First-principles data

We ran PBEsol0+SOC on BaSrS2O8 (R-3) (remark: without LO-TO splitting) and found that its highest Γ-point phonon frequency is 1215 cm-1.
We ran Hartree-Fock on dipotassium disulfide (KS) (P6$_3$/mmc) (remark: without LO-TO splitting) and found that its highest Γ-point phonon frequency is 496 cm-1.